Relaxed structures from a DFT study of these cases:
- 1-octanethiol adsorbed on amorphous HfO2 with 6.7 OH per nm²
- the reaction OctSH → C8H17S* + H* (by S-H scission; OctSH = 1-octanethiol) on amorphous HfO2 with 6.7 OH per nm²
- the reaction OH* + OctSH → C8H17S* + H2O (OctSH = 1-octanethiol) on amorphous HfO2 with 6.7 OH per nm²

They can include metastable forms and reference structures, such as a clean host or a free molecule. Learned potentials proposed many of the starting structures, and made any amorphous part.

A slab (C8H46Hf56O126S), relaxed in r2SCAN+rVV10 with the first 98 atoms held:
237
Lattice="15.2472 0 0 -0.319 15.6743 0 0 0 35" pbc="T T F"
H 7.604 2.005 6
H -0.179 9.842 6
O 8.225 2.324 6.655
O 0.442 10.161 6.655
H 1.45 0.731 7.021
H 4.524 0.804 7.006
H 8.914 8.568 7.021
H 11.988 8.641 7.006
O 8.821 7.727 7.479
O 1.038 15.564 7.479
O 3.826 1.022 7.627
O 11.291 8.86 7.627
H 10.919 1.131 7.691
H 3.136 8.968 7.691
O 7.547 5.319 7.87
O -0.236 13.156 7.87
O 5.129 7.232 8.066
O 12.593 15.069 8.066
Hf 7.816 3.453 8.209
H 10.625 4.383 8.22
Hf 0.032 11.29 8.209
H 2.842 12.22 8.22
O 5.897 3.012 8.3
O 10.089 3.586 8.312
O 13.361 10.85 8.3
O 2.306 11.423 8.312
O 10.721 0.922 8.61
Hf 7.031 7.106 8.558
O 2.938 8.759 8.61
Hf 14.495 14.944 8.558
O 2.511 3.734 8.75
O 9.975 11.571 8.75
O 11.856 6.194 8.916
Hf 10.344 7.409 8.914
O 4.073 14.031 8.916
Hf 2.561 15.247 8.914
Hf 4.123 2.649 8.981
H 1.353 7.215 8.958
Hf 11.587 10.486 8.981
H 8.817 15.052 8.958
O 14.827 1.235 9.287
O 7.044 9.072 9.287
O 0.89 6.638 9.578
O 8.354 14.475 9.578
O 14.596 4.25 9.751
Hf 4.214 7.455 9.782
O 6.813 12.088 9.751
Hf 11.678 15.292 9.782
O 8.764 6.704 9.932
O 0.981 14.541 9.932
Hf 10.463 2.474 10.042
Hf 2.68 10.312 10.042
O 3.262 1.059 10.13
O 8.433 2.797 10.117
Hf 1.417 4.688 10.109
O 10.726 8.896 10.13
O 0.65 10.634 10.117
Hf 8.881 12.526 10.109
Hf 13.088 5.505 10.356
O 3.423 5.713 10.39
O 6.07 6.754 10.431
Hf 5.305 13.342 10.356
O 10.887 13.55 10.39
O 13.534 14.591 10.431
O 11.571 4.074 10.567
O 3.788 11.911 10.567
O 12.37 1.489 10.836
Hf 14.381 2.308 10.78
O 4.586 9.326 10.836
Hf 6.598 10.145 10.78
O 4.514 3.097 10.872
O 11.978 10.934 10.872
O 10.217 0.44 10.973
O 13.995 7.212 10.951
O 2.434 8.277 10.973
O 6.212 15.049 10.951
O 1.076 2.909 11.216
O 8.54 10.746 11.216
O 6.831 4.718 11.661
Hf 7.788 6.702 11.7
Hf 0.68 7.495 11.69
O 14.295 12.555 11.661
Hf 0.005 14.54 11.7
Hf 8.144 15.332 11.69
Hf 4.758 4.939 11.828
Hf 12.222 12.776 11.828
Hf 2.804 2.056 11.92
Hf 10.268 9.893 11.92
O 0.854 5.526 11.956
O 8.318 13.363 11.956
O 11.955 6.266 12.061
O 4.172 14.104 12.061
O 10.081 2.694 12.168
Hf 8.046 3.218 12.179
O 13.575 4.257 12.203
O 2.298 10.531 12.168
Hf 0.263 11.055 12.179
O 5.792 12.094 12.203
O 6.821 8.707 12.243
O 1.735 0.351 12.338
O 14.594 0.892 12.265
O 7.279 1.347 12.331
O 9.21 8.18 12.337
O 14.743 9.182 12.331
O 9.194 5.184 12.548
O 1.395 13.023 12.544
O 3.048 4.081 12.595
Hf 11.307 4.391 12.635
O 10.513 11.915 12.597
Hf 3.543 12.216 12.638
Hf 11.375 0.892 12.747
O 4.58 6.869 12.785
Hf 13.142 7.805 12.765
Hf 3.6 8.75 12.756
O 12.049 14.702 12.79
Hf 5.358 15.636 12.77
O 4.217 1.247 13.16
O 11.678 9.08 13.166
O 9.63 0.076 13.47
O 12.132 2.625 13.499
O 1.849 7.918 13.467
O 4.351 10.471 13.536
Hf 14.949 4.729 13.607
O 14.538 6.729 13.607
Hf 7.169 12.564 13.617
O 6.762 14.568 13.607
O 7.346 6.645 13.72
O 14.803 14.503 13.727
O 5.149 4.572 13.919
O 12.613 12.402 13.919
Hf 0.57 0.935 13.992
Hf 8.037 8.766 13.973
O 2.183 2.281 14.236
O 7.883 3.574 14.245
O 9.645 10.111 14.236
O 7.133 10.593 14.22
O 0.099 11.407 14.246
O 14.927 2.769 14.262
O 10.695 4.813 14.53
O 2.913 12.689 14.508
Hf 3.073 4.214 14.579
Hf 10.54 12.047 14.583
Hf 5.457 6.679 14.729
Hf 0.948 13.35 14.746
O 11.814 0.539 14.837
O 1.38 5.269 14.8
Hf 8.738 5.51 14.756
O 4.037 8.37 14.846
O 8.848 13.107 14.801
Hf 12.931 14.523 14.753
H 14.988 7.127 14.928
H 7.216 14.978 14.927
O 5.953 1.4 15.01
O 13.411 9.226 15.018
O 13.409 4.499 15.092
O 9.432 7.587 15.08
O 5.651 12.339 15.132
O 1.657 15.431 15.068
Hf 3.668 1.02 15.158
Hf 13.132 2.314 15.153
Hf 11.131 8.861 15.17
Hf 5.382 10.152 15.214
O 12.234 7.086 15.316
O 4.468 14.929 15.286
O 14.249 0.579 15.397
Hf 6.188 3.424 15.375
Hf 2.18 7.3 15.361
O 6.473 8.384 15.351
Hf 13.649 11.261 15.377
Hf 9.654 15.126 15.376
O 3.721 5.95 15.629
O 11.193 13.781 15.621
O 4.116 3.032 15.811
O 0.116 7.38 15.847
O 11.575 10.863 15.821
O 7.585 15.23 15.849
O 6.811 5.373 15.868
O 14.271 13.208 15.859
Hf 11.876 5.272 16.091
Hf 4.08 13.109 16.08
O 4.048 10.974 16.633
O 11.978 3.11 16.71
O 9.767 5.304 16.711
O 1.965 13.163 16.696
Hf 6.256 0.32 16.789
Hf 13.729 8.157 16.804
H 3.29 10.39 16.84
O 10.094 0.689 16.948
O 2.258 8.625 16.873
H 11.249 2.522 16.988
H 14.961 3.922 17.108
O 4.193 0.867 17.246
O 6.654 2.448 17.174
O 14.125 10.287 17.174
H 2.057 3.067 17.343
O 11.665 8.695 17.256
H 1.563 13.632 17.431
H 9.323 0.752 17.53
H 9.38 5.743 17.472
H 1.486 8.663 17.461
H 4.129 1.75 17.629
H 14.986 2.211 17.605
O 13.028 6.222 17.612
H 7.331 7.938 17.584
H 11.595 9.574 17.647
S 7.13 10.258 17.571
O 5.189 14.072 17.625
H 4.832 8.477 17.672
H 1.539 5.463 17.83
C -0.009 3.232 17.911
H 3.895 4.613 17.926
H 7.126 2.622 17.992
H 5.633 6.171 18.042
H 14.609 10.469 17.983
C 1.476 3.361 18.225
H 3.187 7.037 18.341
C 6.882 8.607 18.322
H 13.456 5.848 18.384
O 7.354 0.399 18.495
O 14.895 8.246 18.466
H 6.435 10.975 18.471
C 1.878 4.777 18.621
C 5.427 8.242 18.561
H 5.232 14 18.579
H 14.621 3.466 18.785
C 3.379 4.966 18.825
C 5.23 6.758 18.877
H -0.035 7.478 18.944
H 7.346 15.284 18.942
H 1.757 2.659 19.019
C 3.747 6.428 19.058
H 7.475 8.564 19.237
H 5.013 8.864 19.363
H 1.335 5.072 19.53
H 3.725 4.336 19.655
H 5.809 6.472 19.763
H 3.408 6.751 20.05

A slab (C8H46Hf56O126S), relaxed in r2SCAN+rVV10 with the first 98 atoms held:
237
Lattice="15.2472 0 0 -0.319 15.6743 0 0 0 35" pbc="T T F"
H 7.604 2.005 6
H -0.179 9.842 6
O 8.225 2.324 6.655
O 0.442 10.161 6.655
H 1.45 0.731 7.021
H 4.524 0.804 7.006
H 8.914 8.568 7.021
H 11.988 8.641 7.006
O 8.821 7.727 7.479
O 1.038 15.564 7.479
O 3.826 1.022 7.627
O 11.291 8.86 7.627
H 10.919 1.131 7.691
H 3.136 8.968 7.691
O 7.547 5.319 7.87
O -0.236 13.156 7.87
O 5.129 7.232 8.066
O 12.593 15.069 8.066
Hf 7.816 3.453 8.209
H 10.625 4.383 8.22
Hf 0.032 11.29 8.209
H 2.842 12.22 8.22
O 5.897 3.012 8.3
O 10.089 3.586 8.312
O 13.361 10.85 8.3
O 2.306 11.423 8.312
O 10.721 0.922 8.61
Hf 7.031 7.106 8.558
O 2.938 8.759 8.61
Hf 14.495 14.944 8.558
O 2.511 3.734 8.75
O 9.975 11.571 8.75
O 11.856 6.194 8.916
Hf 10.344 7.409 8.914
O 4.073 14.031 8.916
Hf 2.561 15.247 8.914
Hf 4.123 2.649 8.981
H 1.353 7.215 8.958
Hf 11.587 10.486 8.981
H 8.817 15.052 8.958
O 14.827 1.235 9.287
O 7.044 9.072 9.287
O 0.89 6.638 9.578
O 8.354 14.475 9.578
O 14.596 4.25 9.751
Hf 4.214 7.455 9.782
O 6.813 12.088 9.751
Hf 11.678 15.292 9.782
O 8.764 6.704 9.932
O 0.981 14.541 9.932
Hf 10.463 2.474 10.042
Hf 2.68 10.312 10.042
O 3.262 1.059 10.13
O 8.433 2.797 10.117
Hf 1.417 4.688 10.109
O 10.726 8.896 10.13
O 0.65 10.634 10.117
Hf 8.881 12.526 10.109
Hf 13.088 5.505 10.356
O 3.423 5.713 10.39
O 6.07 6.754 10.431
Hf 5.305 13.342 10.356
O 10.887 13.55 10.39
O 13.534 14.591 10.431
O 11.571 4.074 10.567
O 3.788 11.911 10.567
O 12.37 1.489 10.836
Hf 14.381 2.308 10.78
O 4.586 9.326 10.836
Hf 6.598 10.145 10.78
O 4.514 3.097 10.872
O 11.978 10.934 10.872
O 10.217 0.44 10.973
O 13.995 7.212 10.951
O 2.434 8.277 10.973
O 6.212 15.049 10.951
O 1.076 2.909 11.216
O 8.54 10.746 11.216
O 6.831 4.718 11.661
Hf 7.788 6.702 11.7
Hf 0.68 7.495 11.69
O 14.295 12.555 11.661
Hf 0.005 14.54 11.7
Hf 8.144 15.332 11.69
Hf 4.758 4.939 11.828
Hf 12.222 12.776 11.828
Hf 2.804 2.056 11.92
Hf 10.268 9.893 11.92
O 0.854 5.526 11.956
O 8.318 13.363 11.956
O 11.955 6.266 12.061
O 4.172 14.104 12.061
O 10.081 2.694 12.168
Hf 8.046 3.218 12.179
O 13.575 4.257 12.203
O 2.298 10.531 12.168
Hf 0.263 11.055 12.179
O 5.792 12.094 12.203
O 14.605 0.871 12.245
O 1.747 0.345 12.34
O 7.278 1.345 12.33
O 9.197 8.19 12.337
O 6.808 8.731 12.266
O 14.742 9.185 12.33
O 9.177 5.186 12.543
O 1.411 13.021 12.548
O 3.047 4.077 12.596
Hf 11.328 4.378 12.639
O 10.511 11.917 12.595
Hf 3.524 12.228 12.635
Hf 3.591 8.728 12.747
Hf 11.381 0.909 12.756
O 4.584 6.864 12.792
Hf 13.14 7.802 12.766
O 12.046 14.706 12.784
Hf 5.358 15.642 12.763
O 4.215 1.245 13.167
O 11.675 9.079 13.163
O 9.631 0.079 13.466
O 12.138 2.63 13.528
O 1.846 7.912 13.47
O 4.348 10.463 13.499
Hf 14.948 4.728 13.618
O 14.537 6.729 13.609
Hf 7.166 12.566 13.607
O 6.752 14.565 13.607
O 7.338 6.666 13.727
O 14.811 14.483 13.721
O 5.15 4.562 13.918
O 12.613 12.408 13.917
Hf 0.572 0.928 13.978
Hf 8.034 8.773 13.992
O 2.181 2.275 14.247
O 14.922 2.758 14.23
O 7.882 3.571 14.247
O 9.646 10.118 14.24
O 0.101 11.408 14.244
O 7.143 10.607 14.263
O 10.697 4.855 14.505
O 2.913 12.651 14.53
Hf 3.079 4.212 14.58
Hf 10.538 12.05 14.579
Hf 8.735 5.517 14.745
Hf 12.921 14.513 14.73
O 11.815 0.532 14.845
O 1.381 5.262 14.812
Hf 5.468 6.688 14.754
O 4.03 8.377 14.838
O 8.845 13.107 14.799
Hf 0.952 13.344 14.757
H 14.998 7.15 14.926
H 7.204 14.965 14.928
O 5.944 1.392 15.022
O 13.411 9.226 15.012
O 13.421 4.496 15.118
O 9.437 7.593 15.067
O 5.625 12.337 15.093
O 1.65 15.427 15.085
Hf 3.671 1.024 15.169
Hf 13.161 2.314 15.209
Hf 11.134 8.859 15.167
Hf 5.349 10.152 15.153
O 12.234 7.09 15.319
O 4.451 14.923 15.32
O 14.251 0.547 15.353
Hf 6.188 3.428 15.377
Hf 2.19 7.289 15.379
O 6.465 8.418 15.399
Hf 13.653 11.253 15.374
Hf 9.645 15.136 15.362
O 3.73 5.943 15.62
O 11.185 13.786 15.629
O 4.105 3.029 15.827
O 0.124 7.402 15.845
O 11.583 10.869 15.812
O 7.58 15.217 15.846
O 6.805 5.373 15.859
O 14.275 13.206 15.864
Hf 11.86 5.263 16.09
Hf 4.092 13.109 16.093
O 11.818 3.122 16.624
O 9.746 5.321 16.694
O 4.2 10.948 16.714
O 1.983 13.139 16.71
Hf 6.267 0.32 16.806
H 11.06 2.537 16.826
Hf 13.722 8.148 16.802
O 10.041 0.786 16.875
O 2.315 8.511 16.959
H 3.473 10.362 16.999
H 7.24 11.819 17.114
O 6.659 2.452 17.177
H 0.735 2.583 17.192
O 14.131 10.285 17.165
O 4.203 0.866 17.259
O 11.663 8.7 17.252
H 9.349 5.781 17.437
H 9.583 10.96 17.363
H 15.093 0.245 17.534
H 9.271 0.825 17.465
H 1.544 8.565 17.544
H 1.592 13.575 17.472
H 4.16 1.754 17.634
O 13.016 6.214 17.61
H 7.261 10.111 17.616
O 5.242 14.063 17.614
S 14.733 2.604 17.692
H 11.594 9.571 17.661
H 12.605 0.758 17.77
H 9.061 13.361 17.845
C 7.513 11.132 17.921
H 11.417 12.52 17.928
H 7.145 2.637 17.983
H 14.6 10.455 17.986
H 13.134 14.119 18.014
C 8.998 11.258 18.242
C 14.685 0.877 18.323
H 13.457 5.815 18.361
H 5.659 13.694 18.394
H 10.694 14.939 18.376
O 7.434 0.41 18.464
O 14.842 8.252 18.489
C 13.243 0.494 18.621
C 9.403 12.674 18.635
H 6.894 11.368 18.792
C 10.906 12.864 18.833
C 12.746 14.671 18.879
H 7.438 15.316 18.94
H 9.273 10.558 19.039
H 15.076 7.514 19.054
C 11.268 14.326 19.078
H 0.065 0.822 19.213
H 12.863 1.077 19.467
H 8.864 12.972 19.545
H 11.257 12.228 19.656
H 13.345 14.355 19.741
H 10.943 14.635 20.079

A slab (C8H46Hf56O126S), relaxed in r2SCAN+rVV10 with the first 98 atoms held:
237
Lattice="15.2472 0 0 -0.319 15.6743 0 0 0 35" pbc="T T F"
H 7.604 2.005 6
H -0.179 9.842 6
O 8.225 2.324 6.655
O 0.442 10.161 6.655
H 1.45 0.731 7.021
H 4.524 0.804 7.006
H 8.914 8.568 7.021
H 11.988 8.641 7.006
O 8.821 7.727 7.479
O 1.038 15.564 7.479
O 3.826 1.022 7.627
O 11.291 8.86 7.627
H 10.919 1.131 7.691
H 3.136 8.968 7.691
O 7.547 5.319 7.87
O -0.236 13.156 7.87
O 5.129 7.232 8.066
O 12.593 15.069 8.066
Hf 7.816 3.453 8.209
H 10.625 4.383 8.22
Hf 0.032 11.29 8.209
H 2.842 12.22 8.22
O 5.897 3.012 8.3
O 10.089 3.586 8.312
O 13.361 10.85 8.3
O 2.306 11.423 8.312
O 10.721 0.922 8.61
Hf 7.031 7.106 8.558
O 2.938 8.759 8.61
Hf 14.495 14.944 8.558
O 2.511 3.734 8.75
O 9.975 11.571 8.75
O 11.856 6.194 8.916
Hf 10.344 7.409 8.914
O 4.073 14.031 8.916
Hf 2.561 15.247 8.914
Hf 4.123 2.649 8.981
H 1.353 7.215 8.958
Hf 11.587 10.486 8.981
H 8.817 15.052 8.958
O 14.827 1.235 9.287
O 7.044 9.072 9.287
O 0.89 6.638 9.578
O 8.354 14.475 9.578
O 14.596 4.25 9.751
Hf 4.214 7.455 9.782
O 6.813 12.088 9.751
Hf 11.678 15.292 9.782
O 8.764 6.704 9.932
O 0.981 14.541 9.932
Hf 10.463 2.474 10.042
Hf 2.68 10.312 10.042
O 3.262 1.059 10.13
O 8.433 2.797 10.117
Hf 1.417 4.688 10.109
O 10.726 8.896 10.13
O 0.65 10.634 10.117
Hf 8.881 12.526 10.109
Hf 13.088 5.505 10.356
O 3.423 5.713 10.39
O 6.07 6.754 10.431
Hf 5.305 13.342 10.356
O 10.887 13.55 10.39
O 13.534 14.591 10.431
O 11.571 4.074 10.567
O 3.788 11.911 10.567
O 12.37 1.489 10.836
Hf 14.381 2.308 10.78
O 4.586 9.326 10.836
Hf 6.598 10.145 10.78
O 4.514 3.097 10.872
O 11.978 10.934 10.872
O 10.217 0.44 10.973
O 13.995 7.212 10.951
O 2.434 8.277 10.973
O 6.212 15.049 10.951
O 1.076 2.909 11.216
O 8.54 10.746 11.216
O 6.831 4.718 11.661
Hf 7.788 6.702 11.7
Hf 0.68 7.495 11.69
O 14.295 12.555 11.661
Hf 0.005 14.54 11.7
Hf 8.144 15.332 11.69
Hf 4.758 4.939 11.828
Hf 12.222 12.776 11.828
Hf 2.804 2.056 11.92
Hf 10.268 9.893 11.92
O 0.854 5.526 11.956
O 8.318 13.363 11.956
O 11.955 6.266 12.061
O 4.172 14.104 12.061
O 10.081 2.694 12.168
Hf 8.046 3.218 12.179
O 13.575 4.257 12.203
O 2.298 10.531 12.168
Hf 0.263 11.055 12.179
O 5.792 12.094 12.203
O 1.74 0.349 12.338
O 14.6 0.88 12.255
O 7.277 1.347 12.328
O 9.2 8.186 12.337
O 6.808 8.727 12.267
O 14.745 9.183 12.331
O 9.187 5.189 12.546
O 1.409 13.025 12.55
O 3.047 4.078 12.596
Hf 11.314 4.387 12.633
O 10.513 11.917 12.596
Hf 3.523 12.231 12.635
Hf 11.374 0.891 12.748
Hf 3.595 8.731 12.74
O 4.587 6.865 12.784
Hf 13.143 7.799 12.773
O 12.05 14.703 12.79
Hf 5.36 15.643 12.765
O 4.212 1.242 13.164
O 11.685 9.084 13.156
O 9.627 0.076 13.468
O 12.138 2.622 13.496
O 1.853 7.911 13.467
O 4.35 10.464 13.491
Hf 14.952 4.727 13.612
O 14.55 6.73 13.607
Hf 7.169 12.57 13.611
O 6.754 14.567 13.608
O 7.347 6.663 13.728
O 14.809 14.494 13.727
O 5.151 4.568 13.914
O 12.615 12.404 13.919
Hf 0.572 0.928 13.988
Hf 8.039 8.772 13.988
O 2.182 2.276 14.247
O 14.925 2.761 14.237
O 7.889 3.567 14.243
O 9.652 10.111 14.229
O 0.099 11.408 14.244
O 7.147 10.603 14.259
O 10.693 4.805 14.522
O 2.913 12.639 14.532
Hf 3.078 4.212 14.579
Hf 10.543 12.051 14.582
Hf 5.472 6.687 14.74
O 11.813 0.539 14.836
O 1.385 5.267 14.807
Hf 8.74 5.506 14.758
O 4.044 8.376 14.827
O 8.85 13.11 14.798
Hf 0.953 13.345 14.76
Hf 12.933 14.523 14.751
H 15.004 7.139 14.921
H 7.213 14.986 14.931
O 5.946 1.385 15.011
O 13.415 9.229 15.013
O 13.419 4.491 15.104
O 9.436 7.591 15.076
Hf 5.351 10.15 15.141
O 5.63 12.33 15.097
O 1.66 15.419 15.068
Hf 3.67 1.02 15.168
Hf 13.135 2.316 15.153
Hf 11.145 8.867 15.16
O 12.242 7.081 15.276
O 4.455 14.918 15.32
O 14.249 0.577 15.387
Hf 6.189 3.414 15.367
Hf 2.191 7.297 15.367
O 6.475 8.414 15.409
Hf 13.651 11.26 15.378
Hf 9.655 15.129 15.377
O 3.734 5.95 15.617
O 11.196 13.782 15.622
O 4.12 3.029 15.811
O 6.812 5.366 15.849
O 0.131 7.394 15.842
O 11.578 10.862 15.815
O 7.586 15.237 15.849
O 14.28 13.206 15.861
Hf 11.868 5.28 16.085
Hf 4.093 13.103 16.093
O 11.933 3.114 16.678
O 9.771 5.339 16.706
O 4.21 10.934 16.712
O 1.986 13.145 16.71
Hf 6.262 0.318 16.81
H 0.381 2.626 16.818
Hf 13.74 8.157 16.803
O 10.092 0.697 16.943
H 11.2 2.526 16.948
O 2.313 8.588 16.9
H 3.475 10.343 16.976
O 6.666 2.452 17.164
H 8.62 7.977 17.16
O 11.672 8.665 17.233
O 14.135 10.283 17.17
O 4.2 0.871 17.253
H 9.326 0.755 17.532
H 2.501 3.809 17.549
H 9.417 5.844 17.452
H 1.551 8.638 17.498
H 1.597 13.603 17.46
H 4.132 1.75 17.645
H 0.273 4.973 17.552
O 13.028 6.226 17.596
O 5.224 14.066 17.619
H 11.538 9.501 17.693
C -0.021 2.859 17.81
H 14.133 2.867 17.762
H 6.594 6.294 17.948
H 7.132 2.645 17.981
H 4.53 5 17.96
H 14.603 10.47 17.987
H 2.332 6.26 18.106
H 6.447 8.836 18.122
H 4.397 7.49 18.183
C 0.525 4.198 18.287
H 13.399 5.891 18.413
O 7.38 0.416 18.493
H 0.266 2.042 18.476
C 2.036 4.163 18.478
S 8.73 8.208 18.485
O 14.89 8.237 18.468
H 5.54 13.763 18.471
C 2.648 5.507 18.841
C 4.171 5.477 18.879
C 6.323 6.813 18.872
C 6.943 8.2 18.858
C 4.802 6.86 18.985
H -0.051 7.466 18.951
H 7.345 15.342 19.019
H 2.292 3.418 19.241
H 0.048 4.48 19.236
H 4.509 4.844 19.71
H 6.751 6.232 19.696
H 2.253 5.854 19.805
H 6.85 8.691 19.83
H 4.502 7.34 19.925

A slab (C8H46Hf56O126S), relaxed in r2SCAN+rVV10 with the first 98 atoms held:
237
Lattice="15.2472 0 0 -0.319 15.6743 0 0 0 35" pbc="T T F"
H 7.604 2.005 6
H -0.179 9.842 6
O 8.225 2.324 6.655
O 0.442 10.161 6.655
H 1.45 0.731 7.021
H 4.524 0.804 7.006
H 8.914 8.568 7.021
H 11.988 8.641 7.006
O 8.821 7.727 7.479
O 1.038 15.564 7.479
O 3.826 1.022 7.627
O 11.291 8.86 7.627
H 10.919 1.131 7.691
H 3.136 8.968 7.691
O 7.547 5.319 7.87
O -0.236 13.156 7.87
O 5.129 7.232 8.066
O 12.593 15.069 8.066
Hf 7.816 3.453 8.209
H 10.625 4.383 8.22
Hf 0.032 11.29 8.209
H 2.842 12.22 8.22
O 5.897 3.012 8.3
O 10.089 3.586 8.312
O 13.361 10.85 8.3
O 2.306 11.423 8.312
O 10.721 0.922 8.61
Hf 7.031 7.106 8.558
O 2.938 8.759 8.61
Hf 14.495 14.944 8.558
O 2.511 3.734 8.75
O 9.975 11.571 8.75
O 11.856 6.194 8.916
Hf 10.344 7.409 8.914
O 4.073 14.031 8.916
Hf 2.561 15.247 8.914
Hf 4.123 2.649 8.981
H 1.353 7.215 8.958
Hf 11.587 10.486 8.981
H 8.817 15.052 8.958
O 14.827 1.235 9.287
O 7.044 9.072 9.287
O 0.89 6.638 9.578
O 8.354 14.475 9.578
O 14.596 4.25 9.751
Hf 4.214 7.455 9.782
O 6.813 12.088 9.751
Hf 11.678 15.292 9.782
O 8.764 6.704 9.932
O 0.981 14.541 9.932
Hf 10.463 2.474 10.042
Hf 2.68 10.312 10.042
O 3.262 1.059 10.13
O 8.433 2.797 10.117
Hf 1.417 4.688 10.109
O 10.726 8.896 10.13
O 0.65 10.634 10.117
Hf 8.881 12.526 10.109
Hf 13.088 5.505 10.356
O 3.423 5.713 10.39
O 6.07 6.754 10.431
Hf 5.305 13.342 10.356
O 10.887 13.55 10.39
O 13.534 14.591 10.431
O 11.571 4.074 10.567
O 3.788 11.911 10.567
O 12.37 1.489 10.836
Hf 14.381 2.308 10.78
O 4.586 9.326 10.836
Hf 6.598 10.145 10.78
O 4.514 3.097 10.872
O 11.978 10.934 10.872
O 10.217 0.44 10.973
O 13.995 7.212 10.951
O 2.434 8.277 10.973
O 6.212 15.049 10.951
O 1.076 2.909 11.216
O 8.54 10.746 11.216
O 6.831 4.718 11.661
Hf 7.788 6.702 11.7
Hf 0.68 7.495 11.69
O 14.295 12.555 11.661
Hf 0.005 14.54 11.7
Hf 8.144 15.332 11.69
Hf 4.758 4.939 11.828
Hf 12.222 12.776 11.828
Hf 2.804 2.056 11.92
Hf 10.268 9.893 11.92
O 0.854 5.526 11.956
O 8.318 13.363 11.956
O 11.955 6.266 12.061
O 4.172 14.104 12.061
O 10.081 2.694 12.168
Hf 8.046 3.218 12.179
O 13.575 4.257 12.203
O 2.298 10.531 12.168
Hf 0.263 11.055 12.179
O 5.792 12.094 12.203
O 14.608 0.868 12.241
O 1.749 0.346 12.339
O 7.276 1.347 12.33
O 9.195 8.188 12.335
O 6.804 8.732 12.268
O 14.745 9.182 12.332
O 9.177 5.188 12.545
O 1.412 13.021 12.548
O 3.046 4.078 12.594
Hf 11.328 4.374 12.638
O 10.512 11.917 12.595
Hf 3.52 12.232 12.634
Hf 3.594 8.733 12.741
Hf 11.381 0.907 12.763
O 4.583 6.865 12.787
Hf 13.141 7.795 12.777
O 12.049 14.706 12.792
Hf 5.359 15.644 12.763
O 4.214 1.247 13.165
O 11.683 9.084 13.157
O 9.632 0.082 13.473
O 12.137 2.632 13.538
O 1.849 7.912 13.467
O 4.348 10.466 13.493
Hf 14.951 4.722 13.611
O 14.555 6.729 13.607
Hf 7.167 12.571 13.612
O 6.753 14.569 13.608
O 7.337 6.667 13.725
O 14.813 14.486 13.723
O 5.148 4.567 13.916
O 12.614 12.401 13.918
Hf 0.57 0.926 13.975
Hf 8.032 8.774 13.989
O 14.916 2.754 14.217
O 7.885 3.568 14.245
O 9.646 10.113 14.227
O 0.1 11.409 14.245
O 2.179 2.278 14.251
O 7.144 10.607 14.266
O 10.693 4.842 14.509
O 2.913 12.646 14.533
Hf 3.079 4.213 14.577
Hf 10.539 12.05 14.58
Hf 8.734 5.515 14.744
Hf 5.466 6.692 14.744
Hf 12.927 14.515 14.743
O 1.382 5.261 14.811
O 4.033 8.378 14.831
O 8.847 13.11 14.799
Hf 0.951 13.344 14.761
O 11.819 0.533 14.852
H 14.995 7.119 14.927
H 7.212 14.987 14.932
O 5.941 1.391 15.017
O 13.421 9.235 15.008
O 13.438 4.508 15.13
O 9.437 7.591 15.064
Hf 5.346 10.153 15.145
O 5.628 12.334 15.101
O 1.656 15.428 15.078
Hf 3.672 1.023 15.167
Hf 13.166 2.312 15.221
Hf 11.131 8.857 15.154
O 12.252 7.089 15.261
O 4.454 14.921 15.321
O 14.258 0.547 15.365
Hf 6.189 3.422 15.371
Hf 2.183 7.297 15.365
O 6.465 8.417 15.4
Hf 13.649 11.263 15.376
Hf 9.657 15.131 15.379
O 3.726 5.953 15.619
O 11.192 13.776 15.624
O 4.112 3.035 15.821
O 11.572 10.861 15.815
O 7.584 15.238 15.85
O 6.805 5.372 15.851
O 0.118 7.368 15.853
O 14.281 13.202 15.861
Hf 11.86 5.276 16.075
Hf 4.091 13.106 16.094
O 11.847 3.145 16.642
O 9.751 5.339 16.696
O 4.201 10.94 16.712
O 1.983 13.145 16.711
Hf 6.26 0.32 16.808
Hf 13.722 8.159 16.786
O 10.08 0.704 16.942
H 11.11 2.554 16.892
O 2.29 8.592 16.896
H 0.674 1.908 17.01
H 3.465 10.353 16.977
H 0.138 4.7 17.068
O 6.659 2.455 17.17
O 11.658 8.693 17.239
O 14.12 10.279 17.173
O 4.195 0.877 17.255
H 9.36 5.829 17.425
H 9.31 0.757 17.528
H 2.313 3.579 17.537
H 1.528 8.641 17.493
H 1.59 13.596 17.464
H 4.148 1.762 17.635
S 14.828 2.415 17.605
O 12.955 6.25 17.62
H 8.185 7.758 17.557
H 11.588 9.577 17.617
O 5.216 14.073 17.623
H 2.041 6.086 17.935
H 7.132 2.64 17.985
C 0.271 4.071 17.951
H 4.247 4.884 17.969
H 6.242 6.231 17.992
H 14.589 10.46 17.991
H 4.029 7.389 18.268
H 6.034 8.753 18.251
C 1.73 3.999 18.367
O 7.379 0.418 18.493
O 14.84 8.223 18.481
H 5.501 13.794 18.494
H 12.952 6.201 18.577
C 8.055 8.103 18.587
C 2.307 5.366 18.721
H 8.503 9.098 18.656
H 14.896 4.472 18.754
C 3.825 5.343 18.87
C 5.958 6.721 18.931
H -0.086 7.425 18.905
C 4.438 6.728 19.041
C 6.577 8.114 18.959
H 7.355 15.335 19.001
H 1.85 3.307 19.208
H 8.623 7.445 19.252
H 1.84 5.745 19.64
H 4.103 4.696 19.711
H 6.392 6.112 19.736
H 6.435 8.566 19.947
H 4.128 7.161 20.001
